First-principles data

| Formula | Symmetry | System | Method | Remark | Result |
|---|---|---|---|---|---|
| rhombohedral Sr2YSbO6(01-12) slab | R-3, rhombohedral | outermost layer 2 O, subsurface YSb, from the bulk band edges | hybrid DFT (HSE06) | - | ionization potential 6.4 eV |
| HfZrO4 | Pc | La on Zr's site next to Si on Hf's site, an ordered alloy | hybrid DFT (HSE06) | - | binding energy (positive if they attract) (La_Zr(-1) + Si_Hf(+1) → La_Zr–Si_Hf(0)) 0.73 eV; binding energy (positive if they attract) (La_Zr(-1) + Si_Hf(0) → La_Zr–Si_Hf(-1)) 0.81 eV |
| rhombohedral SbI3 | R-3 | Al on Sb's site | r2SCAN+rVV10 with HSE06 band edges | further charges may be stable | emission width at 300 K (hole capture at charge -1) 0.40 eV |
| rock-salt zirconium(III) nitride | - | single ruthenium impurity atom | DFT (r2SCAN) | it replaces Zr | heat of solution at saturation 2.43 eV; change of volume -3.7 Å³ per solute atom |
| ZrPd2 | I4/mmm | (110) surface, ending in ZrPd2 over ZrPd2 | DFT (r2SCAN) | - | tensile surface stress averaged over directions 1.2 N/m |
| monoclinic Sc2O2(SeO3) | P21/c, monoclinic | (100) face, outermost layer O, subsurface Se, from the bulk band edges | hybrid DFT (HSE06) | - | ionization potential 7.5 eV |
| B20 RuGe | P213 | As on Ge's site, in the growth that favours it most | r2SCAN with HSE06 band edges | further charges may be stable | formation energy with Fermi level in mid gap 0.44 eV |
| monoclinic Ag2P3 | C2/m, monoclinic | phosphorus vacancy defect (Vac(P)), Wyckoff position 8j (0.17, 0.38, 0.68), chemical potential limit giving the lowest defect formation energy | r2SCAN with HSE06 band edges | - | formation energy with Fermi level at valence band top (charge +1) 1.27 eV; formation energy with Fermi level at valence band top (charge 0) 2.09 eV; formation energy with Fermi level at valence band top (charge -1) 2.63 eV |